1. trigonal Sn₃Mo₄Te₈Cl₆ [P312, trigonal]: an independent-particle absorption spectrum (r2SCAN+rVV10, shifted to HSE06's gap) Δn at 589 nm 1.536, real part of the complex refractive index at 589 nm 3.95, calculated absorption onset offset E_onset − E_g 0.20 eV
2. triclinic KAuSnS₄ [P1̄, triclinic]: an independent-particle absorption spectrum (r2SCAN+rVV10, shifted to HSE06's gap) Δn at 589 nm 0.908, real part of the complex refractive index at 589 nm 2.46, calculated absorption onset offset E_onset − E_g 0.45 eV